{"compound": "Ag4CuS2", "space_group": "R-3m", "system": "(0001) surface, 14.2 Å film", "method": "GGA-PBEsol", "work function [eV]": 4.61}
{"compound": "tetragonal SrMg5", "space_group": "P4/mmm", "system": "neutral magnesium-site vacancy (VMg) (site 2 of 3), 54-site supercell, μ_Mg at the Mg-rich limit", "method": "r²SCAN", "remark": "doubtful", "formation energy [eV]": 0.66}
{"compound": "orthorhombic ZrTaCr2O8", "space_group": "Cmmm", "system": "substitutional fluorine impurity at the oxygen site (FO) (next to 2 Cr and 1 Ta), 1/16 substitution", "method": "r²SCAN", "density of states within about 0.4 eV of the Fermi level [states/eV per atom]": 0.184, "spin polarisation near the Fermi level [%]": 100, "net spin moment of the cell [μB]": 11, "largest spin moment on one atom [μB]": 2.413}
{"compound": "SnSiO4", "space_group": "Cmmm", "system": "neutral F interstitial, 24-atom cell, from the pure elements", "method": "r2SCAN+D3(BJ)", "formation energy [eV]": 1.15}
{"compound": "orthorhombic Pd2Cu3Ga8", "space_group": "Cmmm", "method": "GGA-PBEsol", "elastic Debye temperature [K]": 258.7}
{"compound": "monoclinic La3YLu4O12", "space_group": "Pm", "method": "MACE-MPA-0 (machine-learned potential)", "formation energy [eV/atom]": -3.73}
{"compound": "CrNi5Cu2", "space_group": "I4/mmm", "method": "r²SCAN", "density of states within about 0.4 eV of the Fermi level [states/eV per atom]": 0.917, "spin polarisation near the Fermi level [%]": -5.27, "largest spin moment on one atom [μB]": 2.393}
{"compound": "rhombohedral TaNb5C6", "space_group": "R32", "system": "substitutional oxygen impurity at the carbon site (OC) (site 3 of 3), 1/12 substitution", "method": "r²SCAN", "substitution energy [eV]": -2.25}
{"compound": "rhombohedral NbWS4", "space_group": "R3m", "system": "neutral niobium on the tungsten site (NbW) (site 1 of 2), 36 atoms per supercell, pure elements as reference", "method": "r2SCAN+D3(BJ)", "formation energy [eV]": -0.98}
{"compound": "cubic LiCu2Si", "space_group": "Fm-3m", "system": "(110) surface plane, 4.0-Å-thick slab", "method": "HSE12s", "remark": "doubtful: it includes the strain energy of another functional's geometry", "surface energy [J/m2]": 0.89}
{"compound": "triclinic Hf3Ta4C7", "space_group": "P-1", "system": "substitutional tungsten impurity at the hafnium site (WHf) (site 2 of 2), 1/6 substitution", "method": "OFR2", "density of states within about 0.4 eV of the Fermi level [states/eV per atom]": 0.291}
{"compound": "orthorhombic potassium octahydrotriborate", "space_group": "Cmcm", "method": "TASK", "calculated widest gap near the Fermi level [eV]": 7.570, "calculated gap between filled and empty levels [eV]": 7.570}